Calculated properties

Cd3Zn3SSe5 in P3m1
functional: GGA-PBE
computed smallest direct gap: 0.682 eV

ordered Sn0.25Ge0.25Si0.5O2 in Cmmm
functional: r²SCAN
hole effective mass (harmonic mean over directions): 1.353 m_0
Voigt–Reuss–Hill shear modulus: 158.6 GPa
Hill Young's modulus E_H: 397.4 GPa